formula, symmetry, case, method, remark, result
"hydroxylated α-cristobalite SiO2(101) (single silanols, 4.9 OH/nm²)", -, "band of the umbrella of CH3 bonded to C (mixed with the wag of CH2 bonded to C and N; 2 modes per cell) at the reacting site after the step O-H* + SiMe3(NEt2) → O-SiMe2(NEt2)* + CH4, 1.6 nm² cell", r2SCAN+rVV10, such values missed their lab check in r2SCAN+rVV10; the product may have lower forms, intensity-weighted harmonic frequency ΣI_iω_i/ΣI_i 1395 1/cm
β-Si3N4(0001) functionalized with NH2 at 6.0/nm² and NH at 6.0/nm², -, "band of the rock of NH2 bonded to two Si (one mode per cell) at the reacting site after the step N-MoF5* + NH3 → N-MoF4(NH2)* + HF (earlier: MoF6 binds at N-H and loses F as HF; one surface proton had also moved), 1.5 nm² cell", PBEsol, "such values missed their lab check in r2SCAN+rVV10; the product may have lower forms; less sure, as it couples to atoms that were held", ν̃_harm 791 1/cm
otherwise H-covered Si(110), -, "band of the rock of BH2 bonded to Ge (mixed with the bend of SiH bonded to Ge and two Si; one mode per cell) at the reacting site after the step BH3(g) → BH2* + H* (at two bonded surface atoms (bare Ge and bare Ge)), 1.3 nm² cell", r2SCAN+rVV10, the product may have lower forms, ν̃_harm 635 1/cm; ν̃_harm with H replaced by ²H 490 1/cm
3C-gallium monophosphide, -, "nearest-neighbor Si_Ga–Mg_Ga pair, charge 0, Cs symmetry, further mode above the host's phonon bands: the 3rd highest of 3, largest on a Mg with 4 P as neighbours", r²SCAN, -, ν_harm 408 1/cm
bare Mo(110) surface, -, "band of the rock of CH3 bonded to O (2 modes per cell) at the reacting site before the step OMe* → O* + CH3* (earlier: OMe is adsorbed alone), 1.1 nm² cell", rev-vdW-DF2, such values missed their lab check in r2SCAN+rVV10, intensity-weighted harmonic frequency ΣI_iω_i/ΣI_i 1126 1/cm
ferroelectric orthorhombic hafnium(IV) oxide, -, "nearest-neighbor Sr_Hf–Si_Hf pair, charge -2, C1 symmetry, local vibrational mode: the highest of 3", PBEsol at r2SCAN's lattice, "its lab check passed, but had no case like this", ν_harm 846 1/cm
bare Ru(0001) surface, -, "band of the umbrella of CH3 bonded to O (one mode per cell) at the reacting site before the step OMe* → O* + CH3* (earlier: OMe is adsorbed alone), 1.0 nm² cell", rev-vdW-DF2, such values missed their lab check in r2SCAN+rVV10, ν̃_harm 1396 1/cm
germanium-I, -, "nearest-neighbor C_Ge–Bi_Ge pair, at the measured lattice, charge 0, C3v symmetry, local vibrational mode: the highest of 2, 2-fold degenerate", PBEsol, the cell may be too small, vibrational wavenumber in the harmonic approximation using a cell with 64 sites and a single k point 511 1/cm
bare Ir(111) surface, -, "band of the rock of CH3 bonded to Al and Ir (the lower in wavenumber of 2 such; one mode per cell) at the reacting site before the step Cl* + AlMe2* → AlMe2Cl (earlier: AlMe2Cl monomer dissociates at its bond to Cl), 1.0 nm² cell", rev-vdW-DF2, such values missed their lab check in r2SCAN+rVV10, ν̃_harm 691 1/cm
wurtzite GaN, P63mc, "O on N's site next to interstitial F, charge 0, Cs symmetry, local vibrational mode: the 3rd highest of 5, mainly a stretch of Ga-F, in a phonon gap", HSE06 at r2SCAN's lattice, "its lab check passed, but had no case like this", vibrational wavenumber in the harmonic approximation using a cell with 72 sites and a single k point 451 1/cm
amorphous InGaZnO4 with 6.9 OH per nm², -, "band of the Al-O stretch of O bonded to Al, C and Ga (mixed with the skeletal bend at O bonded to Al, C and Ga; one mode per cell) at the reacting site after the step O-AlMe(OiPr)* + H2O → O-Al(OH)(OiPr)* + CH4 (earlier: AlMe2(OiPr) monomer binds at O-H and loses Me as CH4), 1.2 nm² cell", PBEsol, "such values missed their lab check in r2SCAN+rVV10; one small patch, and a learned potential made the glass; the product may have lower forms", ν̃_harm 647 1/cm